ditantalum pentoxide (Ta2O5) [Cmmm], (100) facet, 5.8 Å thick / DFT (PBEsol) / conduction band minimum below the vacuum level: 3.93 eV; vs lab value: Ta2O5 (phase not stated): electron affinity = 3.3 eV
orthorhombic palladium disulfide [Pbca], freestanding sheet, 1 monolayer / rVV10 / conduction band minimum below the vacuum level: 4.54 eV
Sb2Se2Te [R3m], freestanding sheet, 2-layer / HSE06@PBE (remark: doubtful) / conduction band minimum below the vacuum level: 4.93 eV
CdI2-type hafnium(IV) sulfide, freestanding sheet, 3-layer / hybrid DFT (HSE06) / conduction band minimum below the vacuum level: 5.02 eV
Zn3SSeTe [Cm], (010) surface, 6.1 Å film / DFT (PBE) / conduction band minimum below the vacuum level: 3.63 eV
(11-20) In3P2As surface [P3m1], 4.2 Å thick / DFT (r2SCAN) / conduction band minimum below the vacuum level: 3.50 eV
MgZnO2 [P3m1], (11-20) surface, 9.8 Å film / PBEsol+U / conduction band minimum below the vacuum level: 3.68 eV
(100) α-PbO2-type germanium(IV) oxide surface, 8.6 Å thick / PBE+D3(BJ) / conduction band minimum below the vacuum level: 6.40 eV
germanium(II) bromide (GeBr2), freestanding sheet / hybrid DFT (HSE06) / conduction band minimum below the vacuum level: 3.78 eV
(010) ordered Si0.5Ge0.5O2 surface [Cmmm], 6.2 Å thick / DFT (PBEsol) / conduction band minimum below the vacuum level: 5.72 eV
B2NP, (11-20) thin film, slab thickness of about 7 Å, indexed in the ordered cell, P atoms nearest the surface replaced with Sb / DFT (PBEsol) / conduction band minimum below the vacuum level: 4.12 eV
dicesium oxide (Cs2O) [R-3m], (11-20) facet, 10.7 Å thick / revPBE / conduction band minimum below the vacuum level: 1.33 eV; vs lab value: Cs2O (R-3m): electron affinity = 0.6 eV
low quartz (silicon(IV) oxide), (0001) facet, 10.9 Å thick / DFT (PBE) / conduction band minimum below the vacuum level: 4.68 eV; vs lab value: SiO2 (phase not stated): electron affinity = 0.9 eV
elemental silicon (Si), (110) facet, H-capped slab of thickness 13.6 Å / DFT-LDA / conduction band minimum below the vacuum level: 3.76 eV
(100) monoclinic InGaO3 surface [C2/m], 6.3 Å thick / DFT (PBEsol) / conduction band minimum below the vacuum level: 4.82 eV
Ga2TeS, sheet / PBE+D3 (remark: doubtful) / conduction band minimum below the vacuum level: 3.92 eV